Task: estimate the r2SCAN result for a Si vacancy near the interface of nitrided SiO2 on the polar faces of 4H-SiC (3.2 Å into the 4H-SiC from interface 1, the Si face, (0001), of 4H-SiC against nitrided SiO2) (remark: one site in one model; shallow levels aren't counted; the defect moves or rebonds away from this site; its rebonding leaves an atom further out short of a bond).
Answer: stable charge state in the p-type limit (E<sub>F</sub> at the top of the 4H-SiC valence band) 2 e and stable charge q for a Fermi energy at the 4H-SiC conduction-band edge -3 e